Task: estimate the DFT (r2SCAN) result for NiPd6Ga (space group Cmmm).
Answer: bulk elastic modulus 169 GPa

Q: What does hybrid DFT (HSE06) give for MnTaTe5 (space group Cmcm)?
A: The theoretical band gap is 0.00 eV.

Task: estimate the DFT (r2SCAN) result for Rb3LiCd2F9 (space group P-3m1).
Answer: volume per atom 15.5 Å3/atom

Q: What does DFT (r2SCAN) give for orthorhombic Pd14GaTe (palladium gallium telluride) (space group Amm2)?
A: The volume per atom is 15.3 Å3/atom.